{"compound": "gadolinium hafnium oxide (Gd2HfO5)", "space_group": "Cmcm", "system": "(001) surface, Gd termination above O, from the bulk band edges", "method": "r2SCAN meta-GGA", "E_vac − E_VBM [eV]": 4.06}
{"compound": "NaBa2OsO6", "space_group": "Fm-3m", "system": "(100) surface, ending in half a plane of Ba over O", "method": "r2SCAN meta-GGA", "mean tensile surface stress (τ11 + τ22)/2 [N/m]": -0.6}
{"compound": "Nb0.75Ti0.25NiP", "space_group": "Pnma", "system": "randomly substituted solid solution", "method": "r2SCAN meta-GGA", "volume per atom [Å³ per atom]": 12.7}
{"compound": "Mg2HgCdSe4", "space_group": "I-42m", "system": "Hg vacancy", "method": "HSE06 hybrid DFT", "remark": "further charges may be stable", "(2+/0) thermodynamic transition level above the valence band edge [eV]": 0.69, "(2+/0) thermodynamic transition level below the conduction band edge [eV]": 1.29, "(0/2-) thermodynamic transition level above the valence band edge [eV]": 0.93, "(0/2-) thermodynamic transition level below the conduction band edge [eV]": 1.05}
{"compound": "magnesium palladium telluride (MgPd5Te)", "space_group": "P4/mmm", "system": "(100) surface, half a layer of MgPd2 termination above Pd3Te", "method": "r2SCAN meta-GGA", "mean tensile surface stress (τ11 + τ22)/2 [N/m]": 1.1}
{"compound": "RbPaS3", "space_group": "Pm-3m", "system": "interstitial S", "method": "r2SCAN+rVV10 with HSE06 band edges", "remark": "further charges may be stable", "(0/2-) thermodynamic transition level above the valence band edge [eV]": 1.60, "(0/2-) thermodynamic transition level below the conduction band edge [eV]": 0.53}
{"compound": "terbium aluminum silicide (TbAl2Si2)", "space_group": "P-3m1", "system": "(10-11) surface, Al termination above Si", "method": "r2SCAN meta-GGA", "outward relaxation of surface Al atoms relative to the slab center [Å]": -0.43}
{"compound": "Ge(TeO3)2", "space_group": "P21/c", "system": "Te self-interstitial (Te_i)", "method": "HSE06 hybrid DFT", "remark": "further charges may be stable", "(4+/2+) thermodynamic transition level above the valence band edge [eV]": 1.06, "(4+/2+) thermodynamic transition level below the conduction band edge [eV]": 4.32, "(2+/+) thermodynamic transition level above the valence band edge [eV]": 2.63, "(2+/+) thermodynamic transition level below the conduction band edge [eV]": 2.75, "(+/0) thermodynamic transition level above the valence band edge [eV]": 2.66, "(+/0) thermodynamic transition level below the conduction band edge [eV]": 2.72}
{"compound": "AlF3", "space_group": "Cmcm", "system": "Cl on F's site, site 16h at 0.18 0.11 0.53", "method": "r2SCAN with HSE06 band edges", "ZPL of the conduction-band-to-defect transition (initial charge state +1) [eV]": 7.90, "Franck-Condon shift dFC for capture of an electron by a center of charge +1 [eV]": 2.94, "mean phonon energy Eph for capture of an electron by the +1 charge state [meV]": 44, "lower bound on the Huang–Rhys factor S for electron capture in charge state +1": 66.7, "classical electron capture barrier ΔEb (initial charge +1) [eV]": 2.09, "emission maximum assuming radiative electron capture by a center of charge +1 [eV]": 4.96}
{"compound": "InAlTe3", "space_group": "Cc", "system": "Te on In's site", "method": "DD-RSH-CAM", "remark": "further charges may be stable", "(2+/+) thermodynamic transition level above the valence band edge [eV]": 0.32, "(2+/+) thermodynamic transition level below the conduction band edge [eV]": 1.50, "(+/0) thermodynamic transition level above the valence band edge [eV]": 0.39, "(+/0) thermodynamic transition level below the conduction band edge [eV]": 1.44, "(0/-) thermodynamic transition level above the valence band edge [eV]": 0.59, "(0/-) thermodynamic transition level below the conduction band edge [eV]": 1.24}
{"compound": "m-hafnium oxide", "system": "F-C pair (F_i–C_O)", "method": "PBE0", "remark": "C_O–F_i(+5) can rearrange into a lower defect; C_O–F_i(+5) may not be converged; C_O–F_i(+4) can rearrange into a lower defect; C_O–F_i can rearrange into a lower defect", "(5+/4+) thermodynamic transition level above the valence band edge [eV]": 1.75}
{"compound": "Heusler Co2TiSn", "space_group": "Fm-3m", "system": "Sn and Ti on each other's sites, charge: 0", "method": "r2SCAN meta-GGA", "formation energy of a pair of neighbouring anti-site defects [eV]": 2.23}
{"compound": "Ta2O3(TeO3)2", "space_group": "P21/c", "system": "Cl substituting for O (ClO), reduced coordinates (0.28, 0.07, 0.91), position 4e", "method": "HSE06 hybrid DFT", "(+/-) thermodynamic transition level above the valence band edge [eV]": 3.82, "(+/-) thermodynamic transition level below the conduction band edge [eV]": 0.86}
{"compound": "ruthenium silicide (Ru4Si3)", "space_group": "Pnma", "system": "(017) surface, Ru4Si3 termination above Ru4Si3", "method": "r2SCAN meta-GGA", "surface energy γ [J/m2]": 2.11}
{"compound": "aragonite calcium carbonate", "system": "La substituting for Ca (LaCa)", "method": "r2SCAN with HSE06 band edges", "(+/-) thermodynamic transition level above the valence band edge [eV]": 4.27, "(+/-) thermodynamic transition level below the conduction band edge [eV]": 1.94}
{"compound": "BiMnS2Cl", "space_group": "Pnma", "system": "(001) surface, ending in Bi over SCl", "method": "r2SCAN meta-GGA", "surface LUMO depth below the bulk conduction band minimum [eV]": 1.03, "mean tensile surface stress (τ11 + τ22)/2 [N/m]": -0.3}